First-principles data

- amorphous Ga-Zn oxide (Ga:Zn = 1:2), Zn atom (bonded to 6 O; to 4 O without the defect; 2.65 Å from the defect) at interstitial H (charge -1; as a hydroxyl; nearest metals Ga at 2.3 Å, Zn at 2.3 Å, Zn at 2.4 Å, Zn at 2.6 Å and Zn at 2.7 Å): HSE06 on r2SCAN geometries (remark: such values missed their lab check; a learned potential made the glass; metals trap two of the electrons, and in HSE06 such forms are almost never as stable as charge +1; includes a lasting rearrangement of the glass) ⁶⁷Zn quadrupolar coupling constant C_Q -10.1 MHz
- Ru(0001) (clean surface), ordered monolayer of the alkyne C20H38 (R-C≡CH → RCC* + ½ H2, R = octadecyl), 1-molecule cell, 5.29 molecules/nm²: rev-vdW-DF2 number of gauche dihedrals in the tail chains 0 per cell, average number of bonds formed with the substrate 6 per molecule, average adsorbate–substrate bond length d(C–Ru) 2.15 Å
- monoclinic (P21/c) HfO2 with Al on 6.25% of the cation sites and compensating vacancies on 1.56% of the O sites, clamped to the polar phase's (001) plane at 0% biaxial strain, in its own lowest orientation, one quasi-random Hf30Al2O63 cell: DFT-LDA (remark: not checked against measurements) tr(ε^S)/3 (static, relative) 17.3, static ε^S_33 in the film frame, long axis along the normal and twofold axis in the plane 14.7, average ion-clamped dielectric constant ε_∞ 4.90, smallest eigenvalue of the static ε_r tensor at zero strain change 14.4, intermediate principal static dielectric constant at constant strain 18.4, maximum principal value of the clamped static dielectric tensor (constant strain) 19.0
- lone copper adatom on a pseudomorphic Ag monolayer film on W(110): DFT (PBEsol) (remark: not checked against measurements; the clean slab's structure differs between functionals; the added element's arrangement is assumed) hopping barrier along the easiest diffusion direction 0.322 eV, barrier for replacement of a surface-layer atom by the adatom (exchange process) 0.925 eV
- a-InGaZnO₄ cooled at a rate of 3 × 10¹² K/s, O atom (bonded to 1 In, 1 Ga and 2 Zn; to 1 In and 3 Zn without the defect; 2.91 Å from the defect) at an O vacancy holding one H (charge -1; as H on metal; the missing O was bonded to 2 In, 1 Ga and 1 Zn; nearest metals In at 1.3 Å, In at 2.1 Å, Ga at 2.3 Å, Zn at 2.7 Å and Ga at 3.4 Å): r2SCAN meta-GGA (remark: not checked against measurements; a learned potential made the glass; metals trap two of the electrons, and in HSE06 such forms are almost never as stable as charge +1; without the cell's charged background, about 0.2 eV higher per unit of positive charge; with the core hole its sign may differ) O 1s XPS binding energy shift (initial-state approximation) referenced to the mean of all O sites in the defect-free film -0.16 eV, initial-state oxygen 1s core-electron binding energy minus that of the same atom without the defect 0.04 eV
- freestanding (001)-oriented rutile GeO₂ (P42/mnm) film 9 cation layers thick, unpassivated: one-shot HSE06 on r2SCAN+rVV10 orbitals and geometries (remark: not checked against measurements; the k-mesh can miss a band edge) mean ionization potential (IP) of the top and bottom surfaces 8.10 eV, electron affinity E_vac − E_C (avg. of both sides) 5.51 eV, calculated band gap (counting any surface states) 2.59 eV
- amorphous In-Ga-Zn oxide (In:Ga:Zn = 3:1:2), O atom (bonded to 2 In and 2 Zn; 3.77 Å from the defect) at interstitial H (charge +1; as a hydroxyl; nearest metals In at 2.6 Å, In at 2.6 Å, In at 2.7 Å, Ga at 2.8 Å and Ga at 2.9 Å): r2SCAN meta-GGA (remark: not checked against measurements; a learned potential made the glass; without the cell's charged background, about 0.2 eV higher per unit of positive charge; with the core hole its sign may differ) O 1s XPS binding energy shift (initial-state approximation) referenced to the mean of all O sites in the defect-free film 0.28 eV, initial-state oxygen 1s core-electron binding energy minus that of the same atom without the defect 0.17 eV
- Si₀.₅Ge₀.₅(100)-p(2×2) (bare surface, buckled dimers), SiH3Cl adsorbed, surface cell area 1.22 nm²: r2SCAN+rVV10 (remark: one random arrangement of the alloy) adsorption-induced dipole moment per cell, positive if its positive end points away from the surface 0.33 e Å, zero-point energy (ZPE) contribution to the adsorption energy 0.02 eV, adsorption entropy ΔS_ads at 250 °C and 1 bar, harmonic approximation -133 J/(mol K)
- SiO₂/4H-SiC structure with polar interfaces, model's only Si atom bonded to three C and one H in the 4H-SiC in a stack: PBEsol on HSE06 geometries (remark: atoms' shifts narrowly missed their lab check; one small model of the interface; the frozen core made Si's shifts 12% too large in test molecules) initial-state Si 2p binding-energy shift (relative to the mean line inside the 4H-SiC) -0.48 eV
- antipolar orthorhombic (Pbca) ZrO2 with Gd on 6.25% of the cation sites, Ga on 6.25% of the cation sites and compensating vacancies on 3.12% of the O sites, stress-free, one quasi-random Zr28Gd2Ga2O62 cell: HSE06 on r2SCAN+rVV10 geometries (remark: not checked against measurements; 4f levels left out) E_HOMO − E_HOMO(polar Pca2_1 phase), anion-aligned 0.04 eV, conduction band minimum relative to that of the polar Pca21 phase (aligned at the anions) 0.14 eV
- silicon-doped tetragonal-phase ZrO₂ (P42/nmc), doping level 18.8% of cation sites, zero external stress, random alloy modelled by one Zr₂₆Si₆O₆₄ SQS: HSE06 on r2SCAN+rVV10 geometries (remark: the same calculation in r2SCAN+rVV10 missed its lab check; the monoclinic phase is strongly distorted; a more distorted form of the stress-free monoclinic phase is lower; the tetragonal cell is distorted, and is tetragonal only on average) total energy difference with respect to the monoclinic polymorph -48.0 meV per formula unit
- gas-phase ion-pair formation e⁻ + Rh(dmae)2 → Rh(dmae)⁻ + dmae⁺ (rearranged) + e⁻, dmae: 2-dimethylaminoethoxo: PBE0-D3(BJ)//ωB97X-D3(BJ) (remark: not checked against measurements; a ground state's spin is unsure) thermodynamic threshold (T = 0 K) 9.21 eV
- amorphous In-Ga-Zn-O (In:Ga:Zn = 1:3:6), O atom (bonded to 2 Ga and 1 Zn; 2.54 Å from the defect) at interstitial H (charge -1; as a hydroxyl; nearest metals Zn at 2.3 Å, Zn at 2.4 Å, Ga at 2.4 Å, Zn at 2.7 Å and Zn at 2.9 Å): LAK on r2SCAN geometries (remark: such values missed their lab check; a learned potential made the glass; metals trap two of the electrons, and in HSE06 such forms are almost never as stable as charge +1) C_Q(¹⁷O) 4.37 MHz
- OZn, Vac_Zn defect, net magnetization 2 μB (q = 0), 1 μB (q = -1): HISS (remark: such barriers missed their lab check, and real ones can be far lower) Marcus barrier for electron capture in charge state 0 0.36 eV, nonradiative hole capture barrier in the Marcus approximation, charge state -1 before capture 0.02 eV
- Si3N4, recoiling N atom, β-Si3N4 structure, off the threefold axes, bonded to 3 Si, 182-atom cell at 0 K, kicked along [-0.03 -0.1 0.13 1], 60° from pointing at a bonded neighbour, on a line that passes 0.3 Å from the Si atom 3.4 Å ahead, one trajectory after a recoil of 56.3 eV: r2SCAN molecular dynamics PE at 293.67 fs, referenced to the perfect lattice 21.63 eV
- bulk In2O3 (space group Ia-3), etch reaction 1/2 In2O3(s) + 3 Hdmae(g) → In(dmae)3(g) + 1.5 H2O(g) (dmae = 2-dimethylaminoethoxide): HSE06-D3(BJ)//r2SCAN+rVV10 (remark: only r2SCAN+rVV10 has a lab check's verdict) overall reaction energy, normalized per atom removed 1.02 eV
- amorphous SiO2 with 4.1 OH per nm², reaction O-H* + Hf(NMe2)4 → O-Hf(NMe2)3* + HNMe2 (Hf(NMe2)4 = tetrakis(dimethylamido)hafnium) at a full inhibitor layer of methanesulfonic acid (bound by MeSO3H + OH* → CH3SO3* + H2O; 3.4 per nm²), 1.45 nm² cell: optB88-vdW//r2SCAN+rVV10 (remark: not checked against measurements; from a constrained structure, not a true saddle; one patch of a glass that a learned potential made; the slab has a lower form) ΔE‡ relative to the separated reactants 0.62 eV, E_a from the adsorbed state 1.71 eV
- N2 adsorbed on bare CoSi2(111), ending in a Si-Co-Si trilayer, coverage 0.91 per nm², intact: r2SCAN+rVV10 (remark: not checked against measurements) adsorption energy E_ads (negative = exothermic) -0.44 eV
- isolated O⁰–Ba⁰ atom pair, lowest-energy electronic solution found: scalar-relativistic r2SCAN highest occupied one-electron energy level at an internuclear separation of 0.2 Å -2.82 eV, highest occupied one-electron energy level at an internuclear separation of 0.25 Å -2.05 eV, highest occupied one-electron energy level at an internuclear separation of 0.3 Å -3.59 eV, highest occupied one-electron energy level at an internuclear separation of 0.35 Å -1.03 eV, highest occupied one-electron energy level at an internuclear separation of 0.4 Å -2.41 eV, highest occupied one-electron energy level at an internuclear separation of 0.45 Å -2.30 eV
- gas-phase dissociation Co(MeCp)(CO)2⁻ → Co(CO)2 + MeCp⁻: ωB97M-V//ωB97X-D3(BJ) (remark: not checked against measurements; the double hybrid and the other functionals disagree; spin-contaminated) 0 K dissociation energy 2.20 eV
- β-Ga₂O₃ (space group C2/m), Cᵢ defect, net magnetization 0 μB (q = +4), 1 μB (q = +3): DD-r2SCAN + one-dimensional multiphonon theory with HSE06 coupling (remark: one charge is never the lowest (negative U); from an extrapolated curve; near or past the s-wave limit, so it only shows fast capture; such values missed their lab check badly, and real capture can be far faster) direct multiphonon-emission cross section for conduction-band electron capture at 300 K, q = +4 4.5e-12 cm²
- gas-phase ion-pair formation e⁻ + B(OMe) → B⁺ + OCH3⁻ + e⁻: r2SCAN-D4//ωB97X-D3(BJ) (remark: not checked against measurements) thermodynamic threshold (T = 0 K) 13.42 eV
- CH₂N* → HCN* + H* on Co(0001): rev-vdW-DF2 (remark: not checked against measurements) energy change of the surface reaction, each species adsorbed on its own -0.21 eV
- bare (010) face of alpha-phase MoO₃, ligand transfer O* + NbF5 → O-NbF4* + F*, which hands F to a top Mo atom (originally bonded to 6 O), 1.29 nm² supercell: r2SCAN+rVV10 (remark: not checked against measurements; a higher saddle may lie on the way; a lower path may exist; the slab may be too thin) intrinsic activation energy (relative to the adsorbed reactant) 0.94 eV, saddle-point energy relative to the separated reactants 0.22 eV, E_b,rev 0.32 eV, overall energy barrier (largest energy rise from any state to any later state) 0.94 eV